Computed values

At the DFT (r2SCAN) level, DyO4Pa [P4/mmm] shows a bulk modulus of 215 GPa.